DFT results

Sc3Co2Si3 (space group Cmcm), (010) surface, ending in 2 Sc over 2 Si by r2SCAN -> surface energy 1.36 J/m²
Pd4Zr3(10-11) (space group #148), terminated by a half-occupied layer of Pd over Pd and Zr by r2SCAN -> surface energy 1.82 J/m²
Ba3ScCO3F7(010) (space group #63), terminated by Sc over 4 F and 2 Ba by r2SCAN -> surface energy 0.74 J/m²
orthorhombic magnesium germanium nitride(010), terminated by N over MgGe by r2SCAN -> surface energy 1.87 J/m²